First-principles data

Crystal	Functional	Result
Fm-3m HgF2(111) on Fd-3m Ge(111)	r²SCAN+rVV10	work of separation 1.70 J/m²; shortest nearest-neighbour distance across the interface 1.80 Å; interfacial dipole energy 1.80 eV
ErMg (110)/Rh2P (110) interface	r²SCAN+rVV10	work of separation 3.87 J/m²; shortest nearest-neighbour distance across the interface 2.74 Å; work function of ErMg minus that of Rh2P -1.22 eV
YRh2 (111)/Ti2AlC (0001) interface	r²SCAN+rVV10	work of separation 3.66 J/m²; shortest nearest-neighbour distance across the interface 2.60 Å; work function of YRh2 minus that of Ti2AlC -1.44 eV
HfH2 (101)/AuSn (10-10) interface	r²SCAN+rVV10	work of separation 1.79 J/m²; shortest nearest-neighbour distance across the interface 2.53 Å; work function of HfH2 minus that of AuSn -0.605 eV